| Compound | System | Theory | Remark | net GPC (Cu, 300 °C) [atoms/nm²] | net GPC (Cu, 400 °C) [atoms/nm²] |
|---|---|---|---|---|---|
| thermal ALD of Cu on Cu(111) from [Cu(iPr-amd)]2, then Zn(C2H5)2 | doses: 10 Pa for 2 s then 100 Pa for 10 s, with 5 s purges, iPr-amd: N,N'-diisopropylacetamidinate | a mean-field microkinetic model on r2SCAN+rVV10//rev-vdW-DF2 (worse than guessing on published processes) | this model missed its lab check; the precursor already loosens a ligand as it lands; the model has no sink for the precursor's carbon, so any that stays limits growth; unlimited, CVD-like growth from an endless supply of gas, off the film's composition, with solid C favoured; the co-reactant alone keeps depositing its own metal; the outcome rests on a by-product's vapour pressure, which is very unsure | 110000 | 200000 |